{"formula": "monoclinic CuGaI4", "sg": "C2/m, monoclinic", "xc": "LDA", "bulk modulus B [GPa]": 23}
{"formula": "orthorhombic TiIrO4", "sg": "Cmmm, orthorhombic", "xc": "LDA", "bulk modulus B [GPa]": 281}